Computed values

r2SCAN gives orthorhombic Zn3AuLa2 (Fmmm, orthorhombic) a mean net atomic charge of La from Bader analysis of 1.44 e, a mean net atomic charge of Au from Bader analysis of -1.37 e and a mean net atomic charge of Zn from Bader analysis of -0.50 e.
r2SCAN predicts that Fe2Pd3Au3 (Pmmm) has a mean net atomic charge of Fe from Bader analysis of 0.87 e, a mean net atomic charge of Pd from Bader analysis of -0.20 e and a mean net atomic charge of Au from Bader analysis of -0.38 e.
r2SCAN+rVV10 predicts that orthorhombic PtRbCs2O2 (Pnnm, orthorhombic) has a mean net atomic charge of Cs from Bader analysis of 0.76 e, a mean net atomic charge of Rb from Bader analysis of 0.82 e, a mean net atomic charge of Pt from Bader analysis of 0.00 e and a mean net atomic charge of O from Bader analysis of -1.17 e.
r2SCAN predicts that tetragonal Rh6TaTi (P4/mmm, tetragonal) has a mean net atomic charge of Ti from Bader analysis of 1.56 e, a mean net atomic charge of Ta from Bader analysis of 1.59 e and a mean net atomic charge of Rh from Bader analysis of -0.53 e.
r2SCAN gives orthorhombic Zn4NiSc (Pmma, orthorhombic) a mean net atomic charge of Sc from Bader analysis of 1.54 e, a mean net atomic charge of Ni from Bader analysis of -0.75 e and a mean net atomic charge of Zn from Bader analysis of -0.20 e.
r2SCAN predicts that triclinic GaRh2Ce2 (P-1, triclinic) has a mean net atomic charge of Ce from Bader analysis of 1.25 e, a mean net atomic charge of Rh from Bader analysis of -1.12 e and a mean net atomic charge of Ga from Bader analysis of -0.26 e.
r2SCAN gives monoclinic V3Ta2B2 (C2/m, monoclinic) a mean net atomic charge of Ta from Bader analysis of 0.84 e, a mean net atomic charge of V from Bader analysis of 0.39 e and a mean net atomic charge of B from Bader analysis of -1.43 e.
r2SCAN+rVV10 gives rhombohedral HgFr4P2 (R-3m, rhombohedral) a mean net atomic charge of Fr from Bader analysis of 0.70 e, a mean net atomic charge of Hg from Bader analysis of -0.30 e and a mean net atomic charge of P from Bader analysis of -1.24 e.
r2SCAN gives rhombohedral NpY3Li4Se8 (R-3m, rhombohedral) a mean net atomic charge of Li from Bader analysis of 0.91 e, a mean net atomic charge of Y from Bader analysis of 1.96 e, a mean net atomic charge of Np from Bader analysis of 1.78 e and a mean net atomic charge of Se from Bader analysis of -1.41 e.
r2SCAN predicts that hexagonal Bi2PdHf6 (P-62m, hexagonal) has a mean net atomic charge of Hf from Bader analysis of 0.94 e, a mean net atomic charge of Pd from Bader analysis of -2.32 e and a mean net atomic charge of Bi from Bader analysis of -1.67 e.
r2SCAN+U+rVV10 predicts that triclinic MnHg2CsBr8 (P-1, triclinic) has a mean net atomic charge of Cs from Bader analysis of 0.86 e, a mean net atomic charge of Hg from Bader analysis of 0.72 e, a mean net atomic charge of Mn from Bader analysis of 1.42 e and a mean net atomic charge of Br from Bader analysis of -0.47 e.
r2SCAN gives rhombohedral Zn2Ir3 (R-3m, rhombohedral) a mean net atomic charge of Ir from Bader analysis of -0.34 e and a mean net atomic charge of Zn from Bader analysis of 0.51 e.
r2SCAN predicts that orthorhombic IrRhPdS4 (Imma, orthorhombic) has a mean net atomic charge of Pd from Bader analysis of 0.32 e, a mean net atomic charge of Rh from Bader analysis of 0.58 e, a mean net atomic charge of Ir from Bader analysis of 0.62 e and a mean net atomic charge of S from Bader analysis of -0.38 e.
r2SCAN gives hexagonal GaAuO2 (P63/mmc, hexagonal) a mean net atomic charge of Au from Bader analysis of 0.44 e, a mean net atomic charge of Ga from Bader analysis of 1.99 e and a mean net atomic charge of O from Bader analysis of -1.22 e.
r2SCAN gives monoclinic Sn2Ni2Ca (C2/m, monoclinic) a mean net atomic charge of Ca from Bader analysis of 1.43 e, a mean net atomic charge of Ni from Bader analysis of -0.58 e and a mean net atomic charge of Sn from Bader analysis of -0.13 e.
r2SCAN predicts that orthorhombic Ni2MgCa2 (Immm, orthorhombic) has a mean net atomic charge of Ca from Bader analysis of 1.26 e, a mean net atomic charge of Mg from Bader analysis of 1.07 e and a mean net atomic charge of Ni from Bader analysis of -1.79 e.
r2SCAN+rVV10 predicts that triclinic C12H33F12N6NaO12Si2 (P-1, triclinic) has a mean net atomic charge of Na from Bader analysis of 0.91 e, a mean net atomic charge of Si from Bader analysis of 3.41 e, a mean net atomic charge of C from Bader analysis of 1.02 e, a mean net atomic charge of O from Bader analysis of -1.27 e, a mean net atomic charge of N from Bader analysis of -1.13 e and a mean net atomic charge of H from Bader analysis of 0.38 e.
r2SCAN+U gives Li2AgPuBr8 (P-1) a mean net atomic charge of Li from Bader analysis of 0.91 e, a mean net atomic charge of Ag from Bader analysis of 0.65 e, a mean net atomic charge of Pu from Bader analysis of 2.11 e and a mean net atomic charge of Br from Bader analysis of -0.57 e.
r2SCAN+rVV10 predicts that monoclinic C15H16N2O (Cc, monoclinic) has a mean net atomic charge of C from Bader analysis of 0.19 e, a mean net atomic charge of H from Bader analysis of 0.07 e, a mean net atomic charge of O from Bader analysis of -1.28 e and a mean net atomic charge of N from Bader analysis of -1.32 e.
r2SCAN predicts that monoclinic MgBiO2F (P21/m, monoclinic) has a mean net atomic charge of Bi from Bader analysis of 1.91 e, a mean net atomic charge of Mg from Bader analysis of 1.76 e, a mean net atomic charge of O from Bader analysis of -1.40 e and a mean net atomic charge of F from Bader analysis of -0.88 e.
r2SCAN predicts that monoclinic Cm(OH)2Br (P21/m, monoclinic) has a mean net Bader charge per curium atom of 2.17 e, a mean net atomic charge of O from Bader analysis of -1.30 e, a mean net atomic charge of H from Bader analysis of 0.58 e and a mean net atomic charge of Br from Bader analysis of -0.72 e.
r2SCAN gives orthorhombic Pd2MgSi (Cmcm, orthorhombic) a mean net atomic charge of Mg from Bader analysis of 1.61 e, a mean net atomic charge of Pd from Bader analysis of -1.04 e and a mean net atomic charge of Si from Bader analysis of 0.46 e.
r2SCAN gives tetragonal Au3PdTi8 (P4/mmm, tetragonal) a mean net atomic charge of Pd from Bader analysis of -1.47 e and a mean net atomic charge of Au from Bader analysis of -1.37 e.
r2SCAN+U predicts that monoclinic sodium iron double tungstate (NaFeW2O8) (P2/c, monoclinic) has a mean net atomic charge of Na from Bader analysis of 0.90 e, a mean net atomic charge of Fe from Bader analysis of 1.99 e, a mean net atomic charge of W from Bader analysis of 3.16 e and a mean net atomic charge of O from Bader analysis of -1.15 e.
r2SCAN predicts that La3W2N6 (I4/mmm) has a mean net atomic charge of La from Bader analysis of 1.85 e, a mean net atomic charge of W from Bader analysis of 2.08 e and a mean net atomic charge of N from Bader analysis of -1.62 e.
r2SCAN+rVV10 gives orthorhombic Bi2IrMg6 (Immm, orthorhombic) a mean net atomic charge of Mg from Bader analysis of 1.49 e, a mean net atomic charge of Ir from Bader analysis of -4.41 e and a mean net atomic charge of Bi from Bader analysis of -2.25 e.
r2SCAN+rVV10 predicts that orthorhombic SnMnCs2Se4 (Fddd, orthorhombic) has a mean net atomic charge of Cs from Bader analysis of 0.81 e, a mean net atomic charge of Mn from Bader analysis of 1.07 e, a mean net atomic charge of Sn from Bader analysis of 1.20 e and a mean net atomic charge of Se from Bader analysis of -0.97 e.
r2SCAN+rVV10 gives triclinic Np2I8Br (P1, triclinic) a mean net atomic charge of Np from Bader analysis of 1.92 e, a mean net atomic charge of I from Bader analysis of -0.40 e and a mean net atomic charge of Br from Bader analysis of -0.63 e.
r2SCAN gives tetragonal PtNiSrGe2 (I-4m2, tetragonal) a mean net atomic charge of Sr from Bader analysis of 1.41 e, a mean net atomic charge of Ni from Bader analysis of -0.14 e, a mean net atomic charge of Pt from Bader analysis of -1.05 e and a mean net atomic charge of Ge from Bader analysis of -0.11 e.
r2SCAN predicts that monoclinic Al2Au6Pd (C2/m, monoclinic) has a mean net atomic charge of Pd from Bader analysis of -0.52 e, a mean net atomic charge of Au from Bader analysis of -0.53 e and a mean net atomic charge of Al from Bader analysis of 1.84 e.
r2SCAN+U gives monoclinic NiLa2TlO6 (P21/c, monoclinic) a mean net atomic charge of Tl from Bader analysis of 1.54 e, a mean net atomic charge of La from Bader analysis of 2.16 e, a mean net atomic charge of Ni from Bader analysis of 1.45 e and a mean net atomic charge of O from Bader analysis of -1.22 e.
r2SCAN+U predicts that tetragonal CrNa2RbO4 (I-42m, tetragonal) has a mean net atomic charge of Rb from Bader analysis of 0.85 e, a mean net atomic charge of Na from Bader analysis of 0.88 e, a mean net atomic charge of Cr from Bader analysis of 2.08 e and a mean net atomic charge of O from Bader analysis of -1.17 e.